Simulation summary

With r²SCAN, we obtain for PuCoBC (P4/nmm) a Vzz(Co) of 7.10 ×10²¹ V/m², an asymmetry parameter of the electric field gradient at Co of 0.00, a magnitude of e²qQ/h at the Co site of 72.1 MHz, a max. NQR freq. (Co) of 15.5 MHz, a Vzz(B) of -0.87 ×10²¹ V/m² and an asymmetry parameter of the electric field gradient at B of 0.02.
Calculations on V2CuGa (#47) with r²SCAN yield an average volume per atom of 13.4 Å^3/atom.
Calculations on La3Mg5 (Cmmm) with r²SCAN yield a real part ε1 of the complex permittivity for 633 nm light of -6.4 and a dielectric loss factor ε″ at 633 nm wavelength of 18.
Calculations on NbPtCu4 (#216) with r²SCAN yield a color coordinate L* of 79, a CIE a* of -4, a color parameter b* of 3 and a C* value in CIELAB color space of 5.